Formula & Symmetry & experiment & Theory & Remark & Bulk modulus divided by modulus of rigidity & Longitudinal wave speed c$_{L}$ [km/s] & Sound velocity v$_{T}$ (shear mode) [km/s] & Average speed of sound [km/s] & Debye temperature θ$_{D}$ [K] & κ$_{L}$,min [W/m-K] \\
\hline
aluminum antimonide & - & longitudinal speed of sound = 4.85 km/s (298 K), transverse speed of sound = 2.84 km/s, Debye temperature = 292 K (zincblende, 300 K) & r2SCAN+rVV10 & - & 1.78 & 4.87 & 2.76 & 3.07 & 297 & 0.61 \\
monoclinic La$_{5}$AlSi$_{2}$O$_{13}$ & Pm & - & DFT (r2SCAN) & - & 2.31 & 6.09 & 3.19 & 3.57 & 439 & 1.2 \\
hexagonal Zr$_{2}$Fe$_{3}$Al & P6$_{3}$/mmc & - & DFT (r2SCAN) & metallic, and in good metals electrons carry most of the heat & 1.60 & 5.89 & 3.44 & 3.82 & 458 & 1.2 \\
KZnP & P63/mmc & - & DFT (r2SCAN) & - & 1.37 & 5.15 & 3.13 & 3.46 & 356 & 0.76 \\
monoclinic Tb$_{6}$Br$_{7}$ & C2/m & - & r2SCAN+rVV10 & metallic, and in good metals electrons carry most of the heat & 1.64 & 2.95 & 1.71 & 1.90 & 183 & 0.37 \\
Pd9Al2Te & P4/mmm & - & DFT (r2SCAN) & metallic, and in good metals electrons carry most of the heat & 3.64 & 4.70 & 2.11 & 2.38 & 286 & 0.81 \\
monoclinic Sr$_{8}$Rh$_{2}$P & C2/m & - & DFT (r2SCAN) & metallic, and in good metals electrons carry most of the heat & 2.22 & 3.25 & 1.73 & 1.93 & 168 & 0.32 \\
tetragonal Y$_{2}$NiIr$_{3}$Ga$_{4}$ & P-4m2 & - & DFT (r2SCAN) & metallic, and in good metals electrons carry most of the heat & 4.23 & 4.33 & 1.83 & 2.07 & 238 & 0.66 \\
cubic NbCo$_{2}$Zn & Fm-3m & - & DFT (r2SCAN) & metallic, and in good metals electrons carry most of the heat & 1.80 & 5.94 & 3.36 & 3.73 & 473 & 1.3 \\
orthorhombic LaMg$_{6}$In$_{6}$ & Immm & - & DFT (r2SCAN) & metallic, and in good metals electrons carry most of the heat & 1.75 & 4.02 & 2.29 & 2.55 & 262 & 0.57 \\
Sr3Rh2Ga9 & Immm & - & DFT (r2SCAN) & metallic, and in good metals electrons carry most of the heat & 1.42 & 4.06 & 2.45 & 2.71 & 296 & 0.67 \\
cubic BaSrZrNbO$_{6}$ & F-43m & - & DFT (r2SCAN) & metallic, and in good metals electrons carry most of the heat & 1.90 & 7.06 & 3.92 & 4.37 & 540 & 1.4 \\